* Sc$_{8}$AgAu$_{3}$Hg$_{2}$Al$_{2}$ (No. 8): r²SCAN density of states within about 0.4 eV of the Fermi level 0.706 states/eV per atom, energy of mixing from Sc4Ag2HgAl and Sc4Au2HgAl in the R-3m structure -1.751 meV/atom